Computed values

Task: estimate the DFT (PBEsol) result for CsI6RbTe in F-43m, #216 (under uniaxial strain of +1.5% in the [001] direction).
Answer: mean electron effective mass 0.24 m_e

Task: estimate the r2SCAN meta-GGA result for LaTaO4 in P2/c (+1% uniaxial strain along [001], other dimensions held).
Answer: mean electron effective mass 1.67 m_e

Q: What does r2SCAN meta-GGA give for ordered Sn0.75Ge0.25Se in Imma, #74?
A: The mean electron effective mass is 0.14 m_e.

Q: What does LAK give for AsCaISr in Pmm2, #25 (-0.5% equibiaxial strain in (001))?
A: The mean electron effective mass is 0.32 m_e.

Q: What does GLLB-SC give for ordered WS0.5Se0.5Te in P3m1, #156 (under an applied pressure of 1 GPa) (remark: doubtful)?
A: The mean electron effective mass is 0.50 m_e.

Q: What does DFT (PBEsol) give for Pb3Se2Te in P-6m2?
A: The mean electron effective mass is 0.21 m_e.

Q: What does DFT (PBE) give for Na6LiAgS4 in C2/m?
A: The mean electron effective mass is 0.35 m_e.

Q: What does DFT (PBEsol) give for monoclinic Ag3O4V (-2.25% equibiaxial strain in (001))?
A: The mean electron effective mass is 1.19 m_e.

Task: estimate the DFT (PBEsol) result for ordered ScIn1.5Ga1.5O6 in R3, #146 (fixed Sc2Al3In3O12 cell).
Answer: mean electron effective mass 0.30 m_e

Q: What does r2SCAN meta-GGA give for ordered In0.5Ga0.5S0.125Se0.875 in P3m1, #156?
A: The mean electron effective mass is 0.12 m_e.

Task: estimate the r2SCAN meta-GGA result for the cesium scandium molybdenum oxide CsScMo2O8 in P-3m1, #164.
Answer: mean electron effective mass 1.16 m_e

In the lab, O2Si (amorphous) shows an electron mass of 0.5 m_e (film, tunnelling effective mass, thermally grown thin oxide, Fowler-Nordheim tunnelling).
Task: estimate the GLLB-SC result for O2Si in Ima2, #46 (-0.8% equibiaxial strain in (001)).
Answer: mean electron effective mass 0.67 m_e